Q: What does HSE give for TlSiP (#160)?
A: The computed energy gap is 0.40 eV.

Q: What does HSE give for Ba2Sc2AsP (#74)?
A: The computed energy gap is 0.00 eV.

Task: estimate the HSE result for Y2ScInN4 (#123) (+1.5% equibiaxial strain in (001)).
Answer: computed energy gap 0.58 eV

Q: What does HSE give for SrCaAsBr (#160)?
A: The computed energy gap is 2.16 eV.